Computed values

When tetragonal Cu2Ge (P4/nmm, #129) is calculated with PBEsol, the near-Fermi-level density of states (DOS, window half-width ≈ 0.4 eV) is 0.333 states/eV per atom.
When tetragonal RbF2 (I4/mmm, #139) is calculated with LDA (remark: doubtful: the average over energy may be far from the value at the Fermi level itself, and can even change the other way), the near-Fermi-level density of states (DOS, window half-width ≈ 0.4 eV) is 0.755 states/eV per atom.
When cubic HfWCr4 (F-43m, #216) is calculated with BLYP, the near-Fermi-level density of states (DOS, window half-width ≈ 0.4 eV) is 1.111 states/eV per atom.
When a Fe atom occupying a Cu lattice site (Fe_{Cu}) in cubic PdCu4In (F-43m, #216) (sublattice concentration 1/16) is calculated with HISS, the near-Fermi-level density of states (DOS, window half-width ≈ 0.4 eV) is 0.257 states/eV per atom, the near-E_F spin polarization is -2.75 %, the total spin magnetic moment of the cell is 3.573 μB and the maximum local spin moment is 3.563 μB.
We ran rVV10 on a Si atom occupying a Se lattice site (Si_{Se}) (site 4 of 4) in hexagonal NbSe2 (P-6m2, #187) (sublattice concentration 1/24) and found that its near-Fermi-level density of states (DOS, window half-width ≈ 0.4 eV) is 0.754 states/eV per atom.
When Pb substituting for In in InSn (P-6m2) (1 in 18) is calculated with r²SCAN (remark: doubtful), the near-Fermi-level density of states (DOS, window half-width ≈ 0.4 eV) is 0.464 states/eV per atom.
When a P atom occupying a C lattice site (P_{C}) in orthorhombic V3SiC (Cmcm, #63) (sublattice concentration 1/6) is calculated with rev-vdW-DF2, the near-Fermi-level density of states (DOS, window half-width ≈ 0.4 eV) is 0.683 states/eV per atom.
We ran r²SCAN+D3(BJ)-ATM on a neutral La vacancy in LaRhGa (P4/nmm) (24-atom cell) and found that its near-Fermi-level density of states (DOS, window half-width ≈ 0.4 eV) is 0.624 states/eV per atom.
We ran HSE06 on an Au atom occupying an Ag lattice site (Au_{Ag}) in orthorhombic SrAg2Al5 (Immm, #71) (sublattice concentration 1/8) and found that its near-Fermi-level density of states (DOS, window half-width ≈ 0.4 eV) is 0.254 states/eV per atom.
We ran r²SCAN on a neutral Pd vacancy (V_{Pd}) (site 8 of 8) in triclinic Pd4Au2Ag (P1, #1) (supercell size: 28 atoms) and found that its near-Fermi-level density of states (DOS, window half-width ≈ 0.4 eV) is 0.934 states/eV per atom.
When monoclinic Ti2BiSb (P21, #4) is calculated with LDA, the near-Fermi-level density of states (DOS, window half-width ≈ 0.4 eV) is 0.708 states/eV per atom.
We ran HSEsol on an Ag atom occupying a Mg lattice site (Ag_{Mg}) in monoclinic BaSr2Mg (C2/m, #12) (sublattice concentration 1/8) and found that its near-Fermi-level density of states (DOS, window half-width ≈ 0.4 eV) is 0.919 states/eV per atom.
When hexagonal TaGe2 (P6222, #180) is calculated with MS-B86bl, the near-Fermi-level density of states (DOS, window half-width ≈ 0.4 eV) is 0.319 states/eV per atom.
When a Nb atom occupying a Ti lattice site (Nb_{Ti}) in L12 TiPd3 (sublattice concentration 1/8) is calculated with r²SCAN (remark: doubtful), the near-Fermi-level density of states (DOS, window half-width ≈ 0.4 eV) is 0.974 states/eV per atom.
When a Zn atom occupying an Ag lattice site (Zn_{Ag}) in tetragonal Au4Ag (I4/m, #87) (16.7% Zn doping) is calculated with r²SCAN+SOC, the near-Fermi-level density of states (DOS, window half-width ≈ 0.4 eV) is 0.272 states/eV per atom.
When a Li atom occupying a Mg lattice site (Li_{Mg}) in trigonal MgYAlGe2 (P3m1, #156) (25% Li doping) is calculated with optB88-vdW, the near-Fermi-level density of states (DOS, window half-width ≈ 0.4 eV) is 0.214 states/eV per atom.